DFT results

Within DFT-r2SCAN, Cl at the Σ7 (0001) twist grain boundary in hcp Ru (substituting for Ru, 0.75 solute atoms per nm²) is found to have a minimum Cl-Ru distance of 2.40 Å, a QTAIM (Bader) atomic charge of the Cl solute of -0.53 e and a grain boundary expansion relative to the clean boundary, measured along the boundary normal of 0.01 Å.